Simulation summary

Crystal & System & Method & Mean electron mass [electron masses] \\
\hline
β-acetonitrile (methyl cyanide) & at 2 GPa & PBEsol+D3 & 1.15 \\
carbon dioxide phase I & - & DFT-LDA & 0.79 \\